Simulation summary

* Be1 Mg1 Se4 Zn2 [Aem2, no. 39]: PBE0 calculated electronic band gap 3.75 eV
* C1 Ge1 Sc6 [P2/m, no. 10]: PBEsol calculated electronic band gap 0.00 eV
* Ag1 Al1 Mo3 Ru3 [Pmm2, no. 25], +1.5% shear strain between [010] and [001]: HSE06 calculated electronic band gap 0.00 eV
* Ag1 Ir2 Mo4 Pt1 [Pmm2, no. 25], +2.25% biaxial strain in the (001) plane, other dimensions held: optB88-vdW calculated electronic band gap 0.00 eV
* NiB4 [R-3m], +1.6% biaxial strain in the (0001) plane: HSE06 calculated electronic band gap 0.00 eV
* Ba3 O1 S4 Si1 [R3m, no. 160], at 0.5 GPa: DD-PBE0 calculated electronic band gap 4.53 eV
* C7H8S [P2_1, no. 4]: LDA calculated electronic band gap 3.24 eV
* As2 Br2 Mo1 W1 [P3m1, no. 156], +2% biaxial strain in the (0001) plane, other dimensions held: vdW-DF calculated electronic band gap 0.51 eV
* Be1 Pb4 S3 Se2 [I4/mmm, no. 139]: HISS+SOC calculated electronic band gap 1.43 eV
* Mo2 Se2 Ta1 Te4 [P3m1, no. 156]: SCAN+rVV10 calculated electronic band gap 0.00 eV
* Rh3Zn2Sb [P-3m1]: rSCAN calculated electronic band gap 0.00 eV
* rhombohedral perovskite LaCuO3, +1% biaxial strain in the (0001) plane: optB86b-vdW calculated electronic band gap 0.00 eV